Simulation summary

- BaSrNH (Cm): GGA-PBEsol average high-frequency dielectric constant 7.114, static refractive index n(0) averaged over directions 2.667
- Al2 Co2 Cu3 (R3m): r²SCAN a-axis lattice constant 2.619 Å, unit-cell parameter c 43.20 Å, density 7.035 g/cm^3, mean NN distance 2.534 Å, shortest nearest-neighbor distance 2.465 Å
- S5 Se3 V1 W3 (P3m1), neutral missing S atom (site 5 of 5), 36-atom cell, from the pure elements: r2SCAN+D3(BJ) energy of formation 3.7 eV
- ScMn3S4 (Pm-3m): HSE (remark: not the ground state) theoretical band-gap energy 0.0 eV